Calculated properties

Calculations on cyclo[C(CH2CH3)CH2CH2CH2CH]_ads → cyclo[C(CH2CH3)CH2CH2CHCH]_ads + H_ads at the ruthenium (0001) surface with optB88-vdW//rev-vdW-DF2 (remark: the same calculation in rev-vdW-DF2 missed its lab check) yield an activation barrier from the adsorbed reactant of 0.30 eV and an energy of the transition state relative to the gas-phase reactant of -1.19 eV.

Calculations on the reaction Rh(acac)(cod)* → Rh(cod)* + acac* on Rh(111) precovered with 5.7 NH per nm² (1.57 nm² cell, acac: acetylacetonate, cod: 1,5-cyclooctadiene) with optB88-vdW//rev-vdW-DF2 (remark: the same calculation in rev-vdW-DF2 missed its lab check on clean surfaces' barriers) yield an activation barrier from the adsorbed reactant of 1.29 eV and an energy of the transition state relative to the gas-phase reactant of -0.31 eV.

With rev-vdW-DF2, we obtain for CH3CH2C* → CH3CHC* + H* on Ni(111) (remark: this method missed its lab check) an activation barrier from the adsorbed reactant of 0.81 eV.

With RPBE//rev-vdW-DF2, we obtain for SiBrN(CH3)2* → N(CH3)2* + SiBr* on Si-terminated NbSi2(10-12) an activation barrier from the adsorbed reactant of 0.33 eV.

Calculations on SiH2OH(a) → SiH2(a) + OH(a) on the tungsten (110) surface with r2SCAN+rVV10//rev-vdW-DF2 (remark: the same calculation in rev-vdW-DF2 missed its lab check) yield an activation barrier from the adsorbed reactant of 0.68 eV.

Calculations on Mo(CO)2* → Mo(CO)* + CO* on the Mo/N-terminated β-Mo2N(001) surface with rev-vdW-DF2 (remark: this method missed its lab check; the surface itself rearranges; the saddle has no imaginary mode on a rigid slab) yield an activation barrier from the adsorbed reactant of 1.07 eV.

Calculations on the reaction CHCOH* → CHCO* + H* on Cu(111) with r2SCAN+rVV10//rev-vdW-DF2 (remark: the same calculation in rev-vdW-DF2 missed its lab check; a much lower path may exist) yield an activation barrier from the adsorbed reactant of 1.54 eV and an energy of the transition state relative to the gas-phase reactant of -0.87 eV.

With rev-vdW-DF2, we obtain for the surface reaction C2(ad) → 2 C(ad) on the TaSi2(10-12) slab terminated by Si atoms (remark: this method missed its lab check; the saddle has no imaginary mode on a rigid slab) an activation barrier from the adsorbed reactant of 1.26 eV.

Calculations on the reaction AlF* → Al* + F* on Mo(110) with RPBE//rev-vdW-DF2 yield an activation barrier from the adsorbed reactant of 1.41 eV and an energy of the transition state relative to the gas-phase reactant of -0.88 eV.

With RPBE//rev-vdW-DF2, we obtain for Ir(CH2CHCH2)2* → Ir(CH2CHCH2)(CH2CCH2)* + H* on Ir(111) (remark: the barrier may be far too high, as the path may not begin at the reactant's lowest pose) an activation barrier from the adsorbed reactant of 0.43 eV.

Calculations on CH3N_ads → CH3_ads + N_ads on aluminum-terminated Al3Ta(110) with rev-vdW-DF2 (remark: this method missed its lab check) yield an activation barrier from the adsorbed reactant of 2.06 eV.

Calculations on SiClOH* → OH* + SiCl* on Si-terminated Mo5Si3(110) with RPBE//rev-vdW-DF2 yield an activation barrier from the adsorbed reactant of 1.00 eV.

Calculations on *CH3CH → *CH3C + *H on the Ni/Si-terminated NiSi(111) facet with r2SCAN+rVV10//rev-vdW-DF2 (remark: the same calculation in rev-vdW-DF2 missed its lab check) yield an activation barrier from the adsorbed reactant of 1.22 eV.

With r2SCAN+rVV10//rev-vdW-DF2, we obtain for *HCO → *CH + *O on the Al/Ir-terminated IrAl(110) facet (remark: the same calculation in rev-vdW-DF2 missed its lab check) an activation barrier from the adsorbed reactant of 1.10 eV.

With optB88-vdW//rev-vdW-DF2, we obtain for the SiI3CH2CHCH2* → SiI2CH2CHCH2* + I* step on the Si-terminated PtSi(011) slab (axes b < a < c) (remark: the same calculation in rev-vdW-DF2 missed its lab check; the barrier may be too low, as DFT didn't follow the whole path) an activation barrier from the adsorbed reactant of 0.37 eV and an energy of the transition state relative to the gas-phase reactant of -1.71 eV.

Calculations on the reaction Ta(NH3)I4* → Ta(NH2)I4* + H* on N-terminated ε-TaN(10-11) with optB88-vdW//rev-vdW-DF2 (remark: the same calculation in rev-vdW-DF2 missed its lab check; only an estimate, as no saddle converged; further bonds break past the saddle) yield an activation barrier from the adsorbed reactant of 0.83 eV.

Calculations on *Ti(NH2)F3 → *Ti(NH)F3 + *H on the N/Ti-terminated TiN(100) facet with RPBE//rev-vdW-DF2 yield an activation barrier from the adsorbed reactant of 1.49 eV.

With RPBE//rev-vdW-DF2, we obtain for the reaction AlF* → Al* + F* on Al-terminated Al3Ti(110) an activation barrier from the adsorbed reactant of 0.74 eV and an energy of the transition state relative to the gas-phase reactant of -0.91 eV.

With r2SCAN+rVV10//rev-vdW-DF2, we obtain for the reaction AlH(iPr-amd)* → AlH* + iPr-amd* on Al/Ni-terminated NiAl(110) (iPr-amd: N,N'-diisopropylacetamidinate) (remark: the same calculation in rev-vdW-DF2 missed its lab check; the saddle has no imaginary mode on a rigid slab) an activation barrier from the adsorbed reactant of 2.11 eV.

Calculations on the reaction Co(iPr-amd)2* → Co(iPr-amd)* + iPr-amd* on Si-terminated CoSi2(111) (iPr-amd: N,N'-diisopropylacetamidinate) with RPBE//rev-vdW-DF2 (remark: may be bound too weakly, as this method favours another spin; the barrier may be far too high, as the path may not begin at the reactant's lowest pose; DFT didn't follow the whole path; the reactant is unbound in this method, so this means little) yield an activation barrier from the adsorbed reactant of 0.57 eV.

With r2SCAN+rVV10//rev-vdW-DF2, we obtain for the MoSi2(10-11) surface reaction SiBrI3* → SiBrI2* + I* (hexagonal crystal structure, Si-terminated slab) (remark: the same calculation in rev-vdW-DF2 missed its lab check) an activation barrier from the adsorbed reactant of 0.61 eV and an energy of the transition state relative to the gas-phase reactant of -0.12 eV.

Calculations on MoO2I2_ads → MoO2I_ads + I_ads on silicon-terminated Mo3Si(110) with optB88-vdW//rev-vdW-DF2 (remark: the same calculation in rev-vdW-DF2 missed its lab check; it probably has a faster way to split) yield an activation barrier from the adsorbed reactant of 0.53 eV and an energy of the transition state relative to the gas-phase reactant of -3.33 eV.

With rev-vdW-DF2, we obtain for the reaction Rh(CH3C(O)CHC(CH2)O)(CO)2* → Rh(CO)2* + CH3C(O)CHC(CH2)O* on Si-terminated MnP-type RhSi(011) (axes b < a < c) (remark: this method missed its lab check; only an estimate, as no saddle converged) an activation barrier from the adsorbed reactant of 0.07 eV.

Calculations on the reaction CH3NCCH2* → CH2CNCH2* + H* on Si-terminated IrSi(011) (axes b < a < c) with r2SCAN+rVV10//rev-vdW-DF2 (remark: the same calculation in rev-vdW-DF2 missed its lab check) yield an activation barrier from the adsorbed reactant of 1.65 eV and an energy of the transition state relative to the gas-phase reactant of -1.43 eV.